the inward F diffusion step at the NiSi(111) surface terminated by Ni and Si (cell convention b < a < c, the least tightly bound atom in a 10.4 F/nm² overlayer (8 per cell), the others kept adsorbed, most stable site on the surface → most stable site with depth d ≤ 2.15 Å) was studied in r2SCAN+rVV10 on rescaled rev-vdW-DF2 geometries (remark: not checked against measurements; metastable, as a structure with a displaced host atom lies lower; the saddle leads to a state with another adatom moved), where its overall activation energy (no ZPE) equals 3.53 eV.
inward diffusion of H at the ferromagnetic Ni(100) surface (1.8 H atoms/nm², from its most stable site up to 2.15 Å deep to that 2.15 to 4.3 Å deep) was studied in r2SCAN+rVV10 on rescaled rev-vdW-DF2 geometries (remark: the same calculation in rev-vdW-DF2 missed its lab check), where its overall activation energy (no ZPE) equals 0.34 eV.
oxygen outdiffusion at the palladium (111) surface (10.1 O/nm² adlayer (6 per cell), initial state: weakest-bound atom at its most stable site up to 2.15 Å deep, final state: at its most stable surface site, others adsorbed throughout) was studied in BEEF-vdW on rescaled rev-vdW-DF2 geometries (remark: not checked against measurements; a host atom moved far off its site; metastable, as a structure with a displaced host atom lies lower; the highest saddle may be that of a move along the surface; the saddle leads to a state with another adatom moved), where its overall activation energy (no ZPE) equals 0.81 eV.
outward diffusion of N at the ferromagnetic Co(0001) surface (the most weakly bound atom of an adsorbed layer of 4.2 N atoms/nm² (2 per cell), with the others left on the surface, from its most stable site up to 2.15 Å deep to that on the surface) was studied in rev-vdW-DF2 (remark: not checked against measurements; a lower route may have been missed), where its overall activation energy (no ZPE) equals 0.61 eV, its zero-point vibrational energy (ZPVE) correction to the barrier height equals -0.01 eV and its rate prefactor ν at 300 °C equals 7.1e+12 s⁻¹.
The reaction O-H* + Ti(OiPr)4 → O-Ti(OiPr)3* + iPrOH (first ligand exchange) on β-Ga2O3(010), hydroxylated, terminal OH 5.8 nm⁻², bridging OH 5.8 nm⁻² (A = 1.37 nm² per surface cell) was studied in HSE06-D3(BJ)//r2SCAN+rVV10 (remark: r2SCAN+rVV10 missed its lab check on barriers; the path ends above the lowest product, and the step's own rise may be far lower), where its overall energy barrier including desorption (largest rise from any state to a later one) equals 1.24 eV.
Within BEEF-vdW on rescaled rev-vdW-DF2 geometries, oxygen out-diffusion at the Si-terminated C49-TiSi2(021) surface (axes a < c < b, the most weakly bound atom of an adsorbed layer of 4.9 O atoms/nm² (4 per cell), with the others left on the surface, from its most stable site 2.37 to 4.73 Å deep to that up to 2.37 Å deep) (remark: not checked against measurements; the real surface would probably be partly covered by its own adatoms) is found to have an overall activation energy (no ZPE) of 0.59 eV.
the outward F diffusion step at the TiSi(210) surface terminated by Si and Ti (axes b < c < a, 1.0 F atoms/nm², from its most stable site up to 2.15 Å deep to that on the surface) was studied in rev-vdW-DF2 (remark: not checked against measurements; a host atom moved far off its site), where its overall activation energy (no ZPE) equals 0.41 eV, its zero-point vibrational energy (ZPVE) correction to the barrier height equals -0.01 eV and its rate prefactor ν at 300 °C equals 4.2e+12 s⁻¹.
Within HSE06-D3(BJ)//r2SCAN+rVV10, the reaction N-H* + TiCp(NMe2)3 → N-Ti(C5H5)(NMe2)2* + HNMe2 (first ligand exchange) on NH2/NH-terminated β-Si3N4(0001) (6.0 and 6.0 nm⁻², respectively) (in-plane supercell area of 1.50 nm²) (remark: r2SCAN+rVV10 missed its lab check on barriers; includes a rearrangement after desorption) is found to have an overall energy barrier including desorption (largest rise from any state to a subsequent one) of 1.56 eV.
The etch step *RhBr2 + *Br → RhBr3(g) (the Rh is an adatom, and takes Br from the terrace) on Rh(111) with 4.0×10¹⁴ Br/cm² on its terrace (surface area of 0.99 nm² per cell) was studied in rev-vdW-DF2//r2SCAN+rVV10 (remark: not checked against measurements; a higher saddle may lie on the way; its electronic state is in doubt; r2SCAN+rVV10's magnetism here may be an artefact; the open-shell product is less sure; the saddle may be that of another motion), where its overall barrier including desorption (largest rise from any state to a later one) equals 5.04 eV.
Cl diffusion toward the bulk at the Al-terminated Al3Ta(110) surface (1.4 chlorine atoms per square nanometre, from its most stable site on the surface to its most stable site 2.15 to 5 Å down) was studied in rev-vdW-DF2 (remark: not checked against measurements; the saddle leads to a state with a displaced host atom), where its overall activation energy (no ZPE) equals 6.81 eV.
Within rev-vdW-DF2//r2SCAN+rVV10, the reaction O-H* + Ti(NMe2)4 → O-Ti(NMe2)3* + HNMe2 (first ligand exchange) on monoclinic ZrO2(001) hydroxylated to 7.5 bridging OH/nm² (in-plane supercell area of 1.07 nm²) (remark: r2SCAN+rVV10 missed its lab check on barriers; no saddle was found; the barrier from the intact adsorbed state is unknown; the path ends above the lowest product, and the step's own rise may be far lower) is found to have an overall energy barrier including desorption (largest rise from any state to a subsequent one) of 0.35 eV.
The reaction O-H* + ZrCp(NMe2)3 → O-Zr(C5H5)(NMe2)2* + HNMe2 (first ligand exchange) on hydroxylated m-HfO2 ((-111)) with surface densities of 2.3 terminal OH, 2.3 bridging OH and 2.3 H2O per nm² (A = 1.31 nm² per surface cell) was studied in HSE06-D3(BJ)//r2SCAN+rVV10 (remark: r2SCAN+rVV10 missed its lab check on barriers; includes a rearrangement after desorption), where its overall energy barrier including desorption (largest rise from any state to a later one) equals 0.20 eV.
Within rev-vdW-DF2, outward diffusion of H at the Si-terminated hexagonal MoSi2(10-11) surface (9.8 H/nm² adlayer (7 per cell), initial state: weakest-bound atom at its most stable site up to 2.15 Å deep, final state: at its most stable surface site, others adsorbed throughout) (remark: not checked against measurements) is found to have an overall activation energy (no ZPE) of 0.16 eV, a zero-point vibrational energy (ZPVE) correction to the barrier height of -0.03 eV and a rate prefactor ν at 300 °C of 9.4e+12 s⁻¹.
The reaction H(g) + H* → H2(g) (abstraction by a radical) at a surface Si atom at a step's edge on H-saturated 4H-SiC(000-1) with single-bilayer steps (A = 2.62 nm² per surface cell) was studied in ωB97M-V//r2SCAN+rVV10 with a CCSD(T) cluster correction (remark: r2SCAN+rVV10 missed its lab check on barriers; no saddle was found), where its overall energy barrier including desorption (largest rise from any state to a later one) equals 0.08 eV.
Within RPBE on rescaled rev-vdW-DF2 geometries, H penetration into Mo(111) (1.9 H/nm², most stable surface site → most stable subsurface site within the top 2.15 Å) (remark: the same calculation in rev-vdW-DF2 missed its lab check; run without spin, though it may be magnetic) is found to have an overall activation energy (no ZPE) of 1.47 eV.
Within r2SCAN+rVV10 on rescaled rev-vdW-DF2 geometries, inward diffusion of F at the Si/Ti-terminated Ti5Si3(0001) surface (the most weakly bound atom of an adsorbed layer of 4.2 F atoms/nm² (2 per cell), with the others left on the surface, from its most stable site on the surface to that up to 2.15 Å deep) (remark: not checked against measurements; the slab may have a lower magnetic state; the saddle leads to a state with another adatom moved) is found to have an overall activation energy (no ZPE) of 1.67 eV.
The etch step *RuF3 + *F → RuF4(g) (the Ru is an adatom, and takes F from the terrace) on RuAl(110) bearing 1.0 F per nm² on the terrace (surface area of 1.00 nm² per cell) was studied in RPBE//r2SCAN+rVV10 (remark: not checked against measurements; a higher saddle may lie on the way; its electronic state is in doubt; r2SCAN+rVV10's magnetism here may be an artefact; the open-shell product is less sure), where its overall barrier including desorption (largest rise from any state to a later one) equals 4.12 eV.
Within r2SCAN+rVV10, the ligand transfer F* + TiCl4 → Cl* + TiFCl3, which hands Cl to the added Al atom (originally bonded to 5 F; already with 2 Cl in place of as many F) on α-AlF3(01-12) decorated with a single added AlF3 unit (surface area of 1.92 nm² per cell) (remark: this method missed its lab check on barriers; a higher saddle may lie on the way; a lower path may exist; other bonds change too; the barrier may be largely the molecule's release from another site; the product has a lower form) is found to have an overall barrier including desorption (largest rise from any state to a later one) of 2.61 eV.
Within RPBE on rescaled rev-vdW-DF2 geometries, diffusion of subsurface O toward the Si-terminated ZrSi2(021) surface (axes c < a < b, the most weakly bound atom of an adsorbed layer of 4.9 O atoms/nm² (3 per cell), with the others left on the surface, from its most stable site up to 2.58 Å deep to that on the surface) (remark: not checked against measurements) is found to have an overall activation energy (no ZPE) of 0.69 eV.
The etch step (*O)3SiF + HF(g) + NH3(g) → (*O)2SiF2 + *OH + NH3(g) (HF breaking the Si-O back bond, with NH3 as the proton's relay) on amorphous SiO2 with a free OH density of 1.4 nm⁻² (Si center, neighbors before reaction F (1.58 Å), O (1.62 Å), O (1.64 Å) and O (1.66 Å), scission of the 1.66 Å bond, 1.45 nm² cell) was studied in r2SCAN+rVV10 (remark: this method missed its lab check on barriers; a barrierless path may exist; a higher saddle may lie on the way; one patch of a glass that a learned potential made; one site of one small amorphous model; other bonds change too; the saddle covers only a later part of the step; the surface is metastable, as it has a lower form), where its overall energy barrier (largest increase from any state to a subsequent one, including desorption) equals 0.61 eV.
Within RPBE//r2SCAN+rVV10, the reaction O-H* + TiCl4 → O-TiCl3* + HCl (first ligand exchange) on hydroxylated rutile SnO2(110), with 4.7 terminal OH and 4.7 bridging OH per nm² (1.29 nm² cell) (remark: r2SCAN+rVV10 missed its lab check on barriers; includes a rearrangement after desorption; sensitive to the slab's thickness; the saddle may be that of another motion) is found to have an overall energy barrier including desorption (largest rise from any state to a later one) of 0.80 eV.
The ligand transfer F* + SiHCl(CH3)2 → Cl* + SiHF(CH3)2, which hands Cl to a top Zr atom (originally bonded to 6 F) on β-ZrF4(100) (1.54 nm² cell) was studied in HSE06-D3(BJ)//r2SCAN+rVV10 (remark: r2SCAN+rVV10 missed its lab check on barriers; a more strongly bound state lies off this path), where its overall barrier including desorption (largest rise from any state to a later one) equals 0.88 eV.
Within RPBE//r2SCAN+rVV10, the etch step (*F)(*P)(*PF)2InF2 → the surface without it + InF3(g) (InF3 leaving; once the site has reacted with 3 F2) on clean InP(110) slab (surface area of 1.47 nm² per cell) (remark: not checked against measurements; a lower path may exist; it's only for a move to another site; other bonds change too; the saddle may be that of another motion) is found to have an overall barrier including desorption (largest rise from any state to a later one) of 1.15 eV.
Within RPBE on rescaled rev-vdW-DF2 geometries, N diffusion toward the bulk at the Si-terminated IrSi(011) surface (with b < a < c, the weakest-bound member of an adsorbed layer of N at 5.1 atoms/nm² (4 per cell), the others staying on the surface, from the most stable site in the first 2.15 Å beneath the surface to the most stable site 2.15–4.3 Å beneath it) (remark: not checked against measurements; the layer reconstructs the surface, and other reconstructions may be lower; a whole plane shifted sideways, so it may depend on the slab's size; metastable, as a structure with another adatom moved lies lower) is found to have an overall activation energy (no ZPE) of 1.60 eV.
inward hopping of P atoms at the stepped (211) facet of Ir (1.4 P/nm², most stable surface site → most stable subsurface site within the top 2.15 Å) was studied in BEEF-vdW on rescaled rev-vdW-DF2 geometries (remark: not checked against measurements; the saddle leads to a state with a displaced host atom), where its overall activation energy (no ZPE) equals 2.65 eV.
The etch step *Ga + *AsH2 + HBr(g) → *Ga-Br + AsH3(g) (HBr turning AsH2 into AsH3; once the site has reacted with 2 HBr) on clean (110) facet of GaAs (simulation cell of 1.35 nm²) was studied in rev-vdW-DF2//r2SCAN+rVV10 (remark: not checked against measurements; a better way to the gas may need less; the barrier may be largely the molecule's release from another site), where its overall energy barrier (largest increase from any state to a subsequent one, including desorption) equals 0.84 eV.
The ligand transfer F* + Si(CH3)4 → CH3* + SiF(CH3)3, which hands CH3 to a top Li atom (originally bonded to 5 F) on (100)-oriented LiF surface (surface area of 1.18 nm² per cell) was studied in ωB97M-V//r2SCAN+rVV10 (remark: r2SCAN+rVV10 missed its lab check on barriers; a lower path may exist; includes a rearrangement after desorption), where its overall barrier including desorption (largest rise from any state to a later one) equals 2.93 eV.
Within ωB97M-V//r2SCAN+rVV10, the ligand transfer F* + Sn(acac)2 → acac* + SnF(acac), which hands acac to a top Hf atom (originally bonded to 6 F) on HfOF2 (amorphous) (surface area of 1.39 nm² per cell) (remark: r2SCAN+rVV10 missed its lab check on barriers; a lower path may exist; a more strongly bound state lies off this path; one site of one small amorphous model) is found to have an overall barrier including desorption (largest rise from any state to a later one) of 0.97 eV.
Within HSE06-D3(BJ)//r2SCAN+rVV10, the etch step *Ti + *OH + HCl(g) → *Ti-Cl + H2O(g) (HCl turning OH into H2O; once the site has reacted with 1 HCl) on bare anatase TiO2(101) (1.16 nm² cell) (remark: not checked against measurements; a higher saddle may lie on the way; the barrier may be largely the molecule's release from another site) is found to have an overall barrier including desorption (largest rise from any state to a later one) of 0.69 eV.
The reaction O-H* + Ni(iPr-amd)2 → O-Ni(iPr-amd)* + HiPr-amd (first ligand exchange; iPr-amd = N,N'-diisopropylacetamidinato) on α-phase Al2O3(0001) surface after hydroxylation, with an areal density of bridging OH of 15.3 nm⁻² (A = 1.37 nm² per surface cell) was studied in RPBE//r2SCAN+rVV10 (remark: r2SCAN+rVV10 missed its lab check on barriers; a higher saddle may lie on the way; a spin crossing wasn't calculated; the path ends above the lowest product, and the step's own rise may be far lower), where its overall energy barrier including desorption (largest rise from any state to a later one) equals 2.71 eV.
outward diffusion of O at the N-terminated ε-TaN(10-11) surface (absorbed O (up to 2.15 Å deep) to adsorbed, each in its lowest-energy site, 1.2 atoms/nm²) was studied in RPBE on rescaled rev-vdW-DF2 geometries (remark: not checked against measurements; metastable, as a structure with a displaced host atom lies lower), where its overall activation energy (no ZPE) equals 0.02 eV.
Within rev-vdW-DF2//r2SCAN+rVV10, the ligand transfer F* + HCl → Cl* + HF, which hands Cl to the added Ga atom (originally bonded to 6 F) on GaF3(01-12) carrying one additional GaF3 formula unit (surface area of 2.01 nm² per cell) (remark: r2SCAN+rVV10 missed its lab check on barriers; a barrierless path may exist; a surface atom is also pulled from its site; the product has a lower form; the saddle may be that of another motion) is found to have an overall barrier including desorption (largest rise from any state to a later one) of 1.22 eV.